DFT results

| Formula | Symmetry | Functional | Calculated VBM–CBM gap [eV] |
|---|---|---|---|
| SnPtSSe3 | Pm | LDA | 0.5 |